Computed values

At the r2SCAN level, Pd6Au3Al (space group P21/m) shows an unscreened plasma frequency of 4.41 eV, an RMS Fermi velocity of 4.75 ×10⁵ m/s, an electrical resistivity times electron MFP of 14.3 ×10⁻¹⁶ Ω m², an ωp,min of 4.11 eV, an ωp,max of 4.77 eV and a resistivity scaling figure of merit ρλ for the best axis of 12.8 ×10⁻¹⁶ Ω m².